crystal; case; theory; remark; result
pair of neutral O and In atoms in vacuum; CM-frame energies, classical scattering off the repulsive wall of the lowest electronic state found; scalar-relativistic MP2; not checked against measurements; "transport cross section at 100 eV 2.98 Å²; transport cross section at 300 eV 1.75 Å²; transport cross section at 1000 eV 0.874 Å²; transport cross section at 3000 eV 0.399 Å²"
In2O3 in the amorphous phase; "O atom (bonded to 4 In; 3.49 Å from the defect) (the higher in coupling of 2 such) at interstitial H (charge +1; as a hydroxyl; nearest metals In at 2.4 Å, In at 2.4 Å, In at 2.8 Å, In at 2.9 Å and In at 3.3 Å)"; HSE06 on r2SCAN geometries; "such values missed their lab check; a learned potential made the glass"; ¹⁷O quadrupolar coupling constant C_Q -2.46 MHz
an O vacancy holding two H in amorphous In-Ga-Zn oxide (In:Ga:Zn = 1:2:1); -; HSE06 (relaxed in HSE06); "a learned potential made the glass; not checked against measurements; a larger cell would probably lower r2SCAN's barrier at some sites"; SD across sites of the minimum activation barrier for one-step recombination of two metal-bound H into H2 (charge state 0) 0.24 eV
Mo(110) (clean surface); "surface Mo atom (bonded to 10 Mo, and to Si of the adsorbate; level with the adsorbate-free surface's top heavy atom; one of 2 alike) beside reacted Si(nPr)Cl3 (split into C3H7Si (on Mo) and 3 × Cl (on Mo)), at a coverage of 0.89/nm²"; r2SCAN on r2SCAN+rVV10 geometries; other products may be lower; "ground-state q_Bader(Mo) 0.00 e; Bader charge of Mo with the core hole (hole charge included) -0.48 e"
gaseous SiF3O; name: trifluorosiloxy radical; binary-encounter-Bethe (BEB) theory on Hartree-Fock orbitals with an ωB97M-V threshold; not checked against measurements; "total ionisation cross section σ_ion for 15 eV electrons 0.0275 Å²; total ionisation cross section σ_ion for 20 eV electrons 0.315 Å²; total ionisation cross section σ_ion for 30 eV electrons 2.06 Å²; total ionisation cross section σ_ion for 50 eV electrons 4.21 Å²; total ionisation cross section σ_ion for 70 eV electrons 5.21 Å²; total ionisation cross section σ_ion for 100 eV electrons 5.74 Å²"
the first transition state in the aqueous oxidation of the Si-H bond of SiH-H on an edge of a ten-atom cage cut from silicon and capped with H, as on a (100) face (a cluster model of silicon) by H2O2; "3 further explicit waters, etchant at 1 mol/L, multistep oxidation; at this point: Si-O forms and 2 H transfers"; B3LYP-D4/C-PCM; -; "distance between the central Si and the leaving H 1.498 Å; magnitude of the imaginary vibrational frequency 437 cm⁻¹; length of the forming Si–O bond 2.005 Å; entering group–reaction centre–leaving group angle 79 °"
gas-phase reaction Sc(Me-amd)Cp2 → Sc(CH3)Cp2 + CH3NCNCH3; Me-amd: N,N'-dimethylacetamidinate; r2SCAN+rVV10//PBE0-D3(BJ); "the same calculation in ωB97M-V missed its lab check on main-group barriers; the saddle lies below the separated products; a bond opens before this saddle, over an unknown barrier"; enthalpy barrier at 298 K for one step 227.9 kJ/mol
CrB-type tantalum monoboride; -; PBEsol; not checked against measurements; "A_FS (sum of spin-up and spin-down) 21.6 Å⁻²; average Fermi velocity 7.57 ×10⁵ m/s; N(E_F) 0.208 states/(eV atom)"
the aqueous conversion of [TiOCl2(H2O)3] (distorted octahedral, singlet) to [TiOCl2(H2O)2] (square pyramidal, singlet); balanced by liquid water; r2SCAN-D4/SMD//B3LYP-D4 with no outer waters; "not checked against measurements; a structure keeps a stray imaginary mode"; ΔG⦵ at 25 °C 4.8 kJ/mol
calcium and silicon co-doped GaN, hexagonal BN-like polymorph with planarity enforced, 4.17% and 4.17% of cation sites respectively; fully relaxed, single Ga44Ca2Si2N48 SQS; r2SCAN+rVV10; not checked against measurements; "unit-cell parameter a 3.324 Å; c 4.659 Å"
H2 adsorbed on Rh(211); -; optB88-vdW//rev-vdW-DF2; the same calculation in rev-vdW-DF2 missed its lab check on binding energies; "Gibbs free energy change on adsorption (harmonic) at 200 °C and 10 Pa 0.40 eV; Gibbs free energy change on adsorption (harmonic) at 300 °C and 10 Pa 0.58 eV; Gibbs free energy change on adsorption (harmonic) at 400 °C and 10 Pa 0.77 eV"
Si(111):H with one H on every top-layer Si atom, plus 5.2 adsorbed H per nm²; 1.15 nm² slab cell; r2SCAN+rVV10; "a rebuilt layer, which a real surface needn't reach; from a provisional projection"; "mean ICOHP for H-Si pairs where the added H binds to 1 Si -6.16 eV; average H–Si ICOBI of added H atoms coordinated to 1 Si 0.94"